Computed values

We ran PBEsol on the (311) surface of L12 MnPt3 [Pm-3m] (4.7 Å film) and found that its avg. NN distance rNN is 2.540 Å, its slab thickness between the outermost nuclei is 3.318 Å and its minimum atomic pair distance r_min is 2.477 Å.